the reaction Ru(acac)3(g) + 3/2 H2(g) → Ru(s) + 6 C2H4(g) + 3 CO2(g), acac: acetylacetonate
functional: RPBE//rev-vdW-DF2
remark: this method missed its lab check, putting depositions too far uphill
electronic reaction energy: 0.64 eV
reaction free energy with each gas at 1 bar (200 °C): -4.63 eV
reaction free energy with each gas at 1 bar (300 °C): -5.67 eV
reaction free energy with each gas at 1 bar (400 °C): -6.69 eV